When vanadium tin platinum selenide (V$_{2}$SnPt$_{2}$Se$_{10}$) in No. 8 is calculated with r²SCAN+D3(BJ), the lattice constant a is 22.28 angstrom, the b is 3.669 angstrom, the c is 8.410 angstrom, the calculated density is 7.087 g cm⁻³, the average nearest-neighbor distance is 2.504 angstrom and the angle between the a and c axes of the conventional cell is 107.3 deg. We ran PBEsol+DMFT on the (311) surface of Mn3Pt in Pm-3m (5.4 Å film) and found that its largest lasting magnetic moment of any d shell in the paramagnetic regime is 3.828 μ_B and its largest unscreened (instantaneous) d-shell local moment is 3.930 μ_B. We ran WC on a neutral Rb vacancy in Rb2NiBr4Cl2 in I4/mmm (36-atom cell, from the pure elements) (remark: doubtful: it includes the strain energy of another functional's geometry) and found that its defect formation energy is 5.0 eV. We ran DFT-r2SCAN on copper silicide (Cu$_{5}$Si) in No. 8 and found that its density of electronic states g(E) within roughly 0.4 eV on either side of the Fermi level is 0.281 states/eV per atom. When the Ba-La-Ag compound Ba$_{2}$LaAg$_{6}$ in No. 191 is calculated with MACE-MPA-0 (machine-learned potential), the lowest zone-center optical phonon frequency (negative if imaginary) is 47.58 1/cm. We ran DFT-r2SCAN on a slab model of the (110) surface of Sc-Fe-Pt compound Sc$_{2}$FePt (about 11 Å thick, with Cu for the outermost Fe) and found that its workfunction is 3.9 eV. When a (11-20)-oriented Sr2AuN surface in R-3m, rhombohedral (film thickness 7.6 Å) is calculated with HISS, the CBM depth below vacuum is 1.9 eV. When a slab model of the (10$\bar{1}$0) surface of nickel zinc germanide (Ni$_{6}$Zn$_{2}$Ge) (about 12 Å thick (on the ordered crystal's own axes), with Au for the outermost Ni) is calculated with vdW-DF3-opt1, the workfunction is 5.3 eV. We ran DFT-PBEsol on strontium indium aluminum sulfide (SrInAlS$_{4}$) in No. 125 and found that its average volume per atom is 25 Å³/atom. We ran DFT-PBEsol on the (100) face of Ba-Mg-Pt compound BaMg$_{5}$Pt$_{2}$ in No. 71 (10.8 Å film) and found that its surface energy per unit area is 0.9 J m-2. When a neutral Cd vacancy in Lu4PtCd in F-43m (24-atom cell) is calculated with DFT-r2SCAN, the theoretical electronic gap between occupied and empty levels is 0.000 eV. We ran SCAN+rVV10 on a neutral Zn-on-Ir antisite (next to 12 Ir) in Ir7Zn in Fm-3m (32-atom cell) and found that its density of electronic states g(E) within roughly 0.4 eV on either side of the Fermi level is 0.743 states/eV per atom.